Calculated properties

When Cu2ZnSnSe4 (Pmn21) is calculated with r2SCAN, the 589 nm reflectivity is 27.39 %, the 589 nm refractive index is 2.979, the imaginary part of the refractive index at 589 nm is 0.761, the 193 nm refractive index is 2.297 and the imaginary part of the refractive index at 193 nm is 2.013.

We ran PBEsol on ordered PbZnSe0.5Te1.5 (P-4m2, tetragonal) and found that its 589 nm reflectivity is 41.13 %, its 589 nm refractive index is 3.943, its imaginary part of the refractive index at 589 nm is 1.535, its 193 nm refractive index is 1.266 and its imaginary part of the refractive index at 193 nm is 1.994.

When La2Cu2Au3 (C2/m) (at 1 GPa) is calculated with PBEsol, the 589 nm reflectivity is 55.32 %, the 589 nm refractive index is 2.528, the imaginary part of the refractive index at 589 nm is 3.191, the 193 nm refractive index is 1.387 and the imaginary part of the refractive index at 193 nm is 1.986.

We ran OFR2 on HfTaGe (P4/nmm, tetragonal) and found that its 589 nm reflectivity is 51.03 %, its 589 nm refractive index is 3.302, its imaginary part of the refractive index at 589 nm is 2.909, its 193 nm refractive index is 1.979 and its imaginary part of the refractive index at 193 nm is 2.276.

We ran rSCAN on SnC6Si (Amm2) (+2% uniaxial strain along [010]) (remark: doubtful: the k-mesh, or the interpolation on it, may be too coarse) and found that its 589 nm reflectivity is 12.57 %, its 589 nm refractive index is 1.460 and its imaginary part of the refractive index at 589 nm is 0.793.

We ran PBEsol on TaPt2Pd (Pmmn, orthorhombic) and found that its 589 nm reflectivity is 54.20 %, its 589 nm refractive index is 4.538, its imaginary part of the refractive index at 589 nm is 2.994, its 193 nm refractive index is 1.315 and its imaginary part of the refractive index at 193 nm is 2.257.

When La2MnFeO6 (R-3) is calculated with r2SCAN, the 589 nm reflectivity is 27.22 %, the 589 nm refractive index is 2.044, the imaginary part of the refractive index at 589 nm is 1.403, the 193 nm refractive index is 2.254 and the imaginary part of the refractive index at 193 nm is 0.899.

We ran r2SCAN on Hf4InC2Sb (P-6m2, hexagonal) and found that its 589 nm reflectivity is 50.55 %, its 589 nm refractive index is 2.552, its imaginary part of the refractive index at 589 nm is 2.833, its 193 nm refractive index is 1.814 and its imaginary part of the refractive index at 193 nm is 2.190.

We ran PBEsol on Zr4HgC2Bi (P-6m2, hexagonal) and found that its 589 nm reflectivity is 51.64 %, its 589 nm refractive index is 2.580, its imaginary part of the refractive index at 589 nm is 2.920, its 193 nm refractive index is 1.757 and its imaginary part of the refractive index at 193 nm is 2.311.

When alpha-TiAu ((110)-plane biaxial strain: +3%) is calculated with PBEsol, the 589 nm reflectivity is 57.58 %, the 589 nm refractive index is 3.218, the imaginary part of the refractive index at 589 nm is 3.543, the 193 nm refractive index is 1.383 and the imaginary part of the refractive index at 193 nm is 2.281.

When Ca2VO4 (I-42d, tetragonal) (spin polarisation off) is calculated with r2SCAN, the 589 nm reflectivity is 9.849 %, the 589 nm refractive index is 1.912, the imaginary part of the refractive index at 589 nm is 0.060, the 193 nm refractive index is 2.070 and the imaginary part of the refractive index at 193 nm is 0.825.

We ran G0W0+BSE on orthorhombic cadmium titanate (Pnma, orthorhombic) and found that its 589 nm reflectivity is 19.44 % and its 589 nm refractive index is 2.578.

In the lab, unstrained ZnO (P63mc) shows a refractive index of 2.1 (at 450 nm). When ZnO (P3m1) (+1.2% uniaxial strain along [11-20]) is calculated with HSE06, the 589 nm reflectivity is 11.88 %, the 589 nm refractive index is 2.052, the imaginary part of the refractive index at 589 nm is 0.000, the 193 nm refractive index is 1.888 and the imaginary part of the refractive index at 193 nm is 0.335.

As measured, unstrained Nb (Im-3m) has a refractive index of 2.82 (at 633 nm). We ran AM05 on bcc niobium ((110)-plane biaxial strain: +0.8%) and found that its 589 nm reflectivity is 55.59 %, its 589 nm refractive index is 3.259, its imaginary part of the refractive index at 589 nm is 3.349, its 193 nm refractive index is 0.716 and its imaginary part of the refractive index at 193 nm is 2.723.

When B4N2AsSb (P-4m2, tetragonal) is calculated with r2SCAN (remark: doubtful), the 589 nm reflectivity is 23.46 % and the 589 nm refractive index is 2.856.

We ran TM on SrTl2P2 (P63/mmc, hexagonal) and found that its 589 nm reflectivity is 45.34 %, its 589 nm refractive index is 4.243, its imaginary part of the refractive index at 589 nm is 1.887, its 193 nm refractive index is 0.872 and its imaginary part of the refractive index at 193 nm is 2.082.

When Mg2Zr2PdPtIn2 (P-4m2) is calculated with r2SCAN, the 589 nm reflectivity is 44.69 %, the 589 nm refractive index is 2.643, the imaginary part of the refractive index at 589 nm is 2.417, the 193 nm refractive index is 1.561 and the imaginary part of the refractive index at 193 nm is 2.252.

When Ta5Nb3Mn4In4 (I4mm) (at 5 GPa) is calculated with PBEsol, the 589 nm reflectivity is 60.01 %, the 589 nm refractive index is 4.394, the imaginary part of the refractive index at 589 nm is 3.855, the 193 nm refractive index is 1.308 and the imaginary part of the refractive index at 193 nm is 2.870.

We ran rSCAN on TaW5Mo4 (P4/mmm, tetragonal) ((001) in-plane biaxial strain of +3%, no out-of-plane cell relaxation) and found that its 589 nm reflectivity is 57.44 %, its 589 nm refractive index is 3.722, its imaginary part of the refractive index at 589 nm is 3.562, its 193 nm refractive index is 0.961 and its imaginary part of the refractive index at 193 nm is 3.051.

We ran r2SCAN on stannite Cu2HgSnSe4 (I-42m) and found that its 589 nm reflectivity is 28.91 %, its 589 nm refractive index is 2.814, its imaginary part of the refractive index at 589 nm is 1.135, its 193 nm refractive index is 2.052 and its imaginary part of the refractive index at 193 nm is 1.698.

We ran SCAN on In4NPAs2 (P-4m2, tetragonal) and found that its 589 nm reflectivity is 28.70 %, its 589 nm refractive index is 3.123, its imaginary part of the refractive index at 589 nm is 0.721, its 193 nm refractive index is 1.603 and its imaginary part of the refractive index at 193 nm is 2.386.

We ran WC on TiIr (Pmma, orthorhombic) and found that its 589 nm reflectivity is 58.12 %, its 589 nm refractive index is 4.113, its 193 nm refractive index is 1.072 and its imaginary part of the refractive index at 193 nm is 2.597.

We ran PBEsol on cubic inverse perovskite Ca3GeO ((001) in-plane biaxial strain of +3%, no out-of-plane cell relaxation) and found that its 589 nm reflectivity is 38.79 %, its 589 nm refractive index is 3.315, its imaginary part of the refractive index at 589 nm is 1.744, its 193 nm refractive index is 0.839 and its imaginary part of the refractive index at 193 nm is 1.570.

When Nb2Ni5Pd5 (Pmmm) is calculated with r2SCAN, the 589 nm reflectivity is 62.59 %, the 589 nm refractive index is 4.258, the imaginary part of the refractive index at 589 nm is 4.229, the 193 nm refractive index is 1.025 and the imaginary part of the refractive index at 193 nm is 2.095.

When Ni2MoS2Se4 (P3m1) is calculated with r2SCAN+rVV10, the 589 nm reflectivity is 37.32 %, the 589 nm refractive index is 3.002, the imaginary part of the refractive index at 589 nm is 1.772, the 193 nm refractive index is 1.629 and the imaginary part of the refractive index at 193 nm is 1.877.

Experiment gives unstrained SrO (Fm-3m) a refractive index of 1.871 (at 589 nm). We ran SCAN on strontium oxide (P63/mmc, hexagonal) ((11-20)-plane biaxial strain: -1%) and found that its 589 nm reflectivity is 10.87 %, its 589 nm refractive index is 1.984, its imaginary part of the refractive index at 589 nm is 0.000, its 193 nm refractive index is 1.805 and its imaginary part of the refractive index at 193 nm is 1.012.

We ran WC on CsInBiH (P3m1, trigonal) ((0001)-plane biaxial strain: +2%) and found that its 589 nm reflectivity is 38.64 %, its 589 nm refractive index is 3.567, its imaginary part of the refractive index at 589 nm is 1.548, its 193 nm refractive index is 0.759 and its imaginary part of the refractive index at 193 nm is 1.273.

We ran r2SCAN on LuInSc2Tl4Se8 (C2/m) (at 0.5 GPa) and found that its 589 nm reflectivity is 31.62 %, its 589 nm refractive index is 3.555, its imaginary part of the refractive index at 589 nm is 0.213, its 193 nm refractive index is 1.175 and its imaginary part of the refractive index at 193 nm is 2.048.

When MoCo3Pt4 (I4/mmm, tetragonal) is calculated with PBEsol, the 589 nm reflectivity is 70.11 %, the 589 nm refractive index is 3.476, the imaginary part of the refractive index at 589 nm is 5.146, the 193 nm refractive index is 1.195 and the imaginary part of the refractive index at 193 nm is 1.921.

We ran r2SCAN+rVV10 on WAs (Pnma, orthorhombic) and found that its 589 nm reflectivity is 51.66 %, its 589 nm refractive index is 3.594, its imaginary part of the refractive index at 589 nm is 2.939, its 193 nm refractive index is 2.431 and its imaginary part of the refractive index at 193 nm is 2.719.

We ran TM on Ta3Mo5 (R32, rhombohedral) and found that its 589 nm reflectivity is 64.74 %, its 589 nm refractive index is 3.640, its imaginary part of the refractive index at 589 nm is 4.445, its 193 nm refractive index is 1.416 and its imaginary part of the refractive index at 193 nm is 3.091.

When VMo3 (Fm-3m) is calculated with r2SCAN, the 589 nm reflectivity is 59.51 % and the 193 nm refractive index is 0.787.